Simulation summary

TaPd2Au6 in C2/m by PBEsol => volume per atom 16 Å^3/atom
Sc5Ni4Zn in No. 123 by PBEsol => volume per atom 16 Å^3/atom